formula & space group & method & 450 nm reflectance [%] & 550 nm reflectance [%] & 633 nm reflectance [%] & 650 nm reflectance [%] \\
\hline
monoclinic Al4 Au2 Y3 & #12 & r2SCAN meta-GGA & 46 & 48 & 55 & 57 \\